Simulation summary

Calculations on gold tin antimonide (Au₄SnSb) (space group P1) with r2SCAN yield an interband contribution to ε_2 at 3 eV of 8.6 and an interband contribution to ε_2 at 5 eV of 5.1.

With r2SCAN+rVV10, we obtain for calcium lanthanum arsenide (CaLa₄As₅) (space group Immm) an interband contribution to ε_2 at 3 eV of 5.9 and an interband contribution to ε_2 at 5 eV of 7.2.

With r2SCAN, we obtain for hafnium cobalt ruthenium boride (HfCo₂RuB) (space group P4/mmm) an interband contribution to ε_2 at 0.5 eV of 22, an interband contribution to ε_2 at 0.75 eV of 19, an interband contribution to ε_2 at 1 eV of 22, an interband contribution to ε_2 at 1.25 eV of 19, an interband contribution to ε_2 at 1.5 eV of 19 and an interband contribution to ε_2 at 2 eV of 21.

Calculations on SnBiSb2 (space group R-3m) with r2SCAN+rVV10 yield an interband contribution to ε_2 at 0.5 eV of 190, an interband contribution to ε_2 at 0.75 eV of 127, an interband contribution to ε_2 at 1 eV of 76, an interband contribution to ε_2 at 1.25 eV of 55, an interband contribution to ε_2 at 1.5 eV of 35 and an interband contribution to ε_2 at 2 eV of 12.

With r2SCAN, we obtain for Y₄GaSn₃ intermetallic (space group Pmm2) an interband contribution to ε_2 at 0.5 eV of 26, an interband contribution to ε_2 at 0.75 eV of 26, an interband contribution to ε_2 at 1 eV of 18, an interband contribution to ε_2 at 1.25 eV of 13, an interband contribution to ε_2 at 1.5 eV of 13 and an interband contribution to ε_2 at 2 eV of 14.

With r2SCAN, we obtain for lanthanum yttrium gallium carbide (La₂YGaC) (space group P4/mmm) an interband contribution to ε_2 at 3 eV of 11 and an interband contribution to ε_2 at 5 eV of 6.7.

Calculations on MnCoGa2 (space group I4/mmm) with r2SCAN yield an interband contribution to ε_2 at 0.5 eV of 15, an interband contribution to ε_2 at 0.75 eV of 20, an interband contribution to ε_2 at 1 eV of 37, an interband contribution to ε_2 at 1.25 eV of 40, an interband contribution to ε_2 at 1.5 eV of 41 and an interband contribution to ε_2 at 2 eV of 24.

Calculations on silver tantalum niobium sulfide (AgTaNbS₄) (space group P3m1) with r2SCAN+rVV10 yield an interband contribution to ε_2 at 3 eV of 10 and an interband contribution to ε_2 at 5 eV of 9.6.

Calculations on gold arsenide (Au₅As) (space group P4/mmm) with r2SCAN yield an interband contribution to ε_2 at 0.5 eV of 34, an interband contribution to ε_2 at 0.75 eV of 59, an interband contribution to ε_2 at 1 eV of 58, an interband contribution to ε_2 at 1.25 eV of 32, an interband contribution to ε_2 at 1.5 eV of 24 and an interband contribution to ε_2 at 2 eV of 11.

Calculations on PtCuZnAl intermetallic (space group F4̄3m) with r2SCAN yield an interband contribution to ε_2 at 0.5 eV of 43, an interband contribution to ε_2 at 0.75 eV of 30, an interband contribution to ε_2 at 1 eV of 9.3, an interband contribution to ε_2 at 1.25 eV of 4.6, an interband contribution to ε_2 at 1.5 eV of 2.9 and an interband contribution to ε_2 at 2 eV of 1.6.

Calculations on TaNbW₂ intermetallic (space group P4/mmm) with r2SCAN yield an interband contribution to ε_2 at 0.5 eV of 32, an interband contribution to ε_2 at 0.75 eV of 25, an interband contribution to ε_2 at 1 eV of 23, an interband contribution to ε_2 at 1.25 eV of 22, an interband contribution to ε_2 at 1.5 eV of 23 and an interband contribution to ε_2 at 2 eV of 16.

With r2SCAN, we obtain for barium platinum arsenide (BaPt₃As) (space group Cmcm) an interband contribution to ε_2 at 0.5 eV of 37, an interband contribution to ε_2 at 0.75 eV of 31, an interband contribution to ε_2 at 1 eV of 30, an interband contribution to ε_2 at 1.25 eV of 21, an interband contribution to ε_2 at 1.5 eV of 19 and an interband contribution to ε_2 at 2 eV of 16.

Calculations on dhcp FeH (space group P63/mmc) with r2SCAN yield an interband contribution to ε_2 at 0.5 eV of 28, an interband contribution to ε_2 at 0.75 eV of 27, an interband contribution to ε_2 at 1 eV of 23, an interband contribution to ε_2 at 1.25 eV of 22, an interband contribution to ε_2 at 1.5 eV of 21 and an interband contribution to ε_2 at 2 eV of 17.

With r2SCAN, we obtain for Sr2Pd3ZnSn4 (space group P-4m2) an interband contribution to ε_2 at 3 eV of 5.3 and an interband contribution to ε_2 at 5 eV of 6.4.

Calculations on Ta₂WBe₂ intermetallic (space group P4/mbm) with r2SCAN yield an interband contribution to ε_2 at 0.5 eV of 47, an interband contribution to ε_2 at 0.75 eV of 40, an interband contribution to ε_2 at 1 eV of 33, an interband contribution to ε_2 at 1.25 eV of 26, an interband contribution to ε_2 at 1.5 eV of 24 and an interband contribution to ε_2 at 2 eV of 17.

With r2SCAN+rVV10, we obtain for Sn3SbTe4 (space group I4/mmm) an interband contribution to ε_2 at 0.5 eV of 40, an interband contribution to ε_2 at 0.75 eV of 93, an interband contribution to ε_2 at 1 eV of 64, an interband contribution to ε_2 at 1.25 eV of 62, an interband contribution to ε_2 at 1.5 eV of 56 and an interband contribution to ε_2 at 2 eV of 30.